| compound | system | theory | shortest C–Si bond length between adsorbate and surface [angstrom] | longest intra-adsorbate C-C bond length [angstrom] |
|---|---|---|---|---|
| Cp adsorbed on Co/Si-terminated CoSi(100) precovered with 15.4 Si per nm² | lateral cell area: 1.17 nm² | rev-vdW-DF2 | 1.94 | 1.57 |